Computed values

## Al5CuAg4 (P-6m2, hexagonal), uniaxial [0001] strain of -2.25%
DFT-PBEsol results
DOS near EF (about ±0.2 eV): 0.271 states/eV per atom
axial stress under uniaxial loading (tensile positive): -3.835 GPa

## ZrW2N3 (I4/mmm)
r2SCAN+D3(BJ)+SOC results
DOS near EF (about ±0.2 eV): 0.481 states/eV per atom

## WC-type NbN (P-6m2), at 10 GPa
DFT (r2SCAN) results
DOS near EF (about ±0.2 eV): 0.087 states/eV per atom

## Mo2Hf2CN (Cmmm, orthorhombic), +3% biaxial strain in (010), no Poisson relaxation
DFT-PBEsol results
DOS near EF (about ±0.2 eV): 0.661 states/eV per atom
energy relative to the unstrained structure: 43.72 meV atom⁻¹
mean in-plane stress σ∥ (positive = tensile): 15.85 GPa